Calculated properties

Q: What does r²SCAN+rVV10 give for an O atom (in ClOS; bonded to S, and to Si of the surface) of reacted SOCl2 (split into ClOS (on Si) and Cl (on Si)) on Si(111), with one H on each top Si atom (coverage 0.87 per nm²) (remark: other products may be lower)?
A: The O–S bond length is 1.65 Å, the r(O_ads–Si_surf) is 1.69 Å and the z − z(top heavy atom of the adsorbate-free surface) is 1.7 Å.